{"compound": "TS1 structure on the aqueous-phase pathway for Si–Ge scission of Si(OH)F2-GeH3 (a molecular model of SiGe) by the HF2⁻ anion", "system": "3 further explicit waters, etchant at 1 mol/L, associative path; at this point: Si-F forms", "method": "B3LYP-D4/C-PCM", "silicon–germanium separation along the bond to the leaving group [Å]": 2.375, "imaginary frequency (absolute value) [cm-1]": 139, "length of the forming Si–F bond [Å]": 2.262, "attack angle relative to the bond to the leaving group [°]": 78}
{"compound": "the first transition state in the aqueous cleavage of the Si-Ge bond of SiH2(OH)-GeH3 (a cluster model of SiGe) by HF with H3O⁺", "system": "3 further explicit waters, etchant at 1 mol/L, its parts already together, associative path; at this point: Si-F forms and H transfer", "method": "B3LYP-D4/C-PCM", "silicon–germanium separation along the bond to the leaving group [Å]": 2.447, "imaginary frequency (absolute value) [cm-1]": 201, "length of the forming Si–F bond [Å]": 2.090, "attack angle relative to the bond to the leaving group [°]": 179}
{"compound": "the first transition state in the aqueous oxidation of the Si-Ge bond of Si(GeH3)(OH)2-GeH3 (a cluster model of SiGe) by H2SO5", "system": "3 further explicit waters, etchant at 1 mol/L, its parts already together, multistep oxidation; at this point: Si-O forms and H transfer", "method": "B3LYP-D4/C-PCM", "silicon–germanium separation along the bond to the leaving group [Å]": 2.398, "imaginary frequency (absolute value) [cm-1]": 31, "length of the forming Si–O bond [Å]": 2.356, "attack angle relative to the bond to the leaving group [°]": 86}
{"compound": "the second intermediate in the aqueous cleavage of the Si-Ge bond of Si(OH)2-Ge on an edge of a ten-atom cage cut from silicon and capped with H, as on a (100) face, with Si elsewhere (a cluster model of SiGe) by OH⁻", "system": "3 further explicit waters, etchant at 1 mol/L, associative path; at this point: with the bond broken and a new group on the center", "method": "B3LYP-D4/C-PCM", "silicon–germanium separation along the bond to the leaving group [Å]": 4.310}
{"compound": "transition state 2 of the aqueous-phase Si(GeH3)(OH)2-GeH3 + HF reaction (Si–Ge scission, cluster model of SiGe)", "system": "1 further explicit water, etchant at 1 mol/L, associative path; at this point: Si-Ge breaks and H transfer", "method": "B3LYP-D4/C-PCM", "silicon–germanium separation along the bond to the leaving group [Å]": 3.324, "imaginary frequency (absolute value) [cm-1]": 67}
{"compound": "the first transition state in the aqueous cleavage of the Si-Ge bond of SiH2(GeH3)-GeH3 (a cluster model of SiGe) by OH⁻", "system": "2 further explicit waters, etchant at 1 mol/L, associative path; at this point: Si-O forms", "method": "B3LYP-D4/C-PCM", "silicon–germanium separation along the bond to the leaving group [Å]": 2.381, "imaginary frequency (absolute value) [cm-1]": 106, "length of the forming Si–O bond [Å]": 2.409, "attack angle relative to the bond to the leaving group [°]": 81}
{"compound": "second transition state in the aqueous oxidation of the Si-Ge bond of SiH(OH)2-GeH3 (a cluster model of SiGe) by H2O2 with F⁻", "system": "3 further explicit waters, etchant at 1 mol/L, its parts already together, multistep oxidation; at this point: Si-Ge breaks", "method": "B3LYP-D4/C-PCM", "silicon–germanium separation along the bond to the leaving group [Å]": 3.133, "imaginary frequency (absolute value) [cm-1]": 83}
{"compound": "TS1, in water, for the OH⁻ anion, accompanied by N(CH3)4⁺, cleaving the Si-Ge bond of SiH3-GeH3 (SiGe cluster model)", "system": "3 further explicit waters, etchant at 1 mol/L, its parts already together, associative path; at this point: Si-O forms", "method": "B3LYP-D4/C-PCM", "silicon–germanium separation along the bond to the leaving group [Å]": 2.383, "imaginary frequency (absolute value) [cm-1]": 106, "length of the forming Si–O bond [Å]": 2.419, "attack angle relative to the bond to the leaving group [°]": 80}
{"compound": "first intermediate along the pathway for aqueous Si–Ge cleavage by HF in SiGe modeled as the Si(OH)3-Ge(GeH3)3 cluster", "system": "3 further explicit waters, etchant at 1 mol/L, associative path; at this point: adduct", "method": "B3LYP-D4/C-PCM", "silicon–germanium separation along the bond to the leaving group [Å]": 2.405, "internuclear separation R(Si–F) of the new bond [Å]": 1.769, "angle between the newly formed bond and the leaving-group bond [°]": 87}